Simulation summary

Formula	Symmetry	Case	Functional	Remark	Result
RbLiTa2O6	Pmm2	on the lattice of KLiTa2O6	PBEsol	-	average nearest-neighbor distance ⟨d_NN⟩ 2.029 Å; average nearest-neighbor distance at the 12-coordinate Rb site 2.841 Å
PbHgSeTe	Cm	-	PBEsol	-	bulk elastic modulus 38 GPa
ordered Mg0.75Zn0.25S0.75Te0.25	Pm	-	r²SCAN+rVV10	-	ΔH_f -1.37 eV atom⁻¹
ordered Mg0.75Cd0.25O	R-3m	on the lattice of Mg3ZnO4	PBEsol+D3(BJ)+U	-	computed minimum direct band gap 3.176 eV
FeSi-type PtAl	-	+1.6% biaxial strain in the (111) plane, other dimensions held	r2SCAN	-	average nearest-neighbor distance ⟨d_NN⟩ 2.623 Å; shortest Al nearest-neighbour distance 2.618 Å; distance from Al to its farthest first-shell neighbor 2.666 Å
K4SeSO6	P3m1	-3% biaxial strain in the (0001) plane	PBEsol	-	atomic volume 17.9 A^3/atom
PdSe2F	C2221	+2% uniaxial strain along [100]	HSE06	-	computed energy gap 0.00 eV
Si2GeSSe5	P3m1	-	r²SCAN-L	doubtful: it includes the strain energy of another functional's geometry	ΔH_f -0.27 eV atom⁻¹
Zr3TiP2Se4	Pm	-	optB88-vdW	doubtful	electronic DOS in a window of about ±0.2 eV centered on the Fermi energy 0.431 states/eV per atom
ordered Sn0.25Ge0.75S2	C2/m	-	PET-MAD-S 1.6+D3(BJ) (machine-learned potential)	-	ΔH_f -0.41 eV atom⁻¹
wolframite-type GaTaO4	P2/c	-	PBEsol	doubtful	direction-averaged hole mass m_h (harmonic mean) 2.072 mₑ
AlBP2	P-4m2	at 8 GPa	r2SCAN	-	atomic volume 14.9 A^3/atom
Sc2InF7	Cmmm	-	r2SCAN	-	direction-averaged hole mass m_h (harmonic mean) 2.997 mₑ
LaEr2Tl	P4/mmm	-	PBEsol	doubtful	electronic DOS in a window of about ±0.2 eV centered on the Fermi energy 3.796 states/eV per atom
Mg2C3	C2/m	+3% biaxial strain in the (100) plane, other dimensions held	PBEsol	without LO-TO splitting	highest optical phonon frequency at Γ 1676 cm-1
ordered InP0.375As0.5Sb0.125	Pm	-	HSE06	-	computed energy gap 0.34 eV